First-principles data

wurtzite AlN, nearest-neighbor Li_Al–Y_Al pair; r2SCAN; double acceptor level (1-/2-) above Ev: 1.48 eV
monoclinic ordered Hf₀.₅Zr₀.₅O₂ [Pc, No. 7], Al_Hf, ordered alloy phase; PBE0; acceptor ionization energy (0/1-): 1.42 eV